Calculated properties

Q: What does r2SCAN+rVV10 give for In2SnO2 in I4/mmm?
A: The volume is 20.4 Å³ per atom.

Task: estimate the r2SCAN+rVV10 result for La₂ZnNiS₆ in P2₁/c.
Answer: volume 20.3 Å³ per atom

Q: What does r2SCAN meta-GGA give for CoZnB in Pnma?
A: The volume is 9.6 Å³ per atom.

Q: What does r2SCAN meta-GGA give for Lu2MoO6 in C2/c?
A: The volume is 12.2 Å³ per atom.

Task: estimate the r2SCAN+U result for MnCrOF₂ in P1.
Answer: volume 12.9 Å³ per atom

Q: What does r2SCAN+U give for AgCo(SeO₃)₂ in P2₁/c?
A: The volume is 12.6 Å³ per atom.

Q: What does r2SCAN+U give for YCrNbO₆ in Pc?
A: The volume is 11.5 Å³ per atom.

Task: estimate the r2SCAN meta-GGA result for Ba₂Ge₂Bi in P2₁/m.
Answer: volume 37.9 Å³ per atom

Q: What does r2SCAN meta-GGA give for Cd₂BeO₃ in P-42₁m?
A: The volume is 11.4 Å³ per atom.

Task: estimate the r2SCAN meta-GGA result for HfNbMn3Ge in P63mc.
Answer: volume 15.2 Å³ per atom

Q: What does r2SCAN+rVV10 give for HgZn2In4Se9 in P3m1?
A: The volume is 26.1 Å³ per atom.

Q: What does r2SCAN meta-GGA give for Mg₃Hf₅B₈ in P-3m1?
A: The volume is 13.0 Å³ per atom.

Q: What does r2SCAN meta-GGA give for Y12Fe2Ru3Pb in Immm?
A: The volume is 25.6 Å³ per atom.

Q: What does r2SCAN+U give for Y₂Co₂O₇ in Fd-3m?
A: The volume is 10.8 Å³ per atom.

Q: What does r2SCAN meta-GGA give for GeSi₂N₄ in Pnma?
A: The volume is 11.3 Å³ per atom.

Task: estimate the r2SCAN meta-GGA result for YHf₃N₅ in Cm.
Answer: volume 14.5 Å³ per atom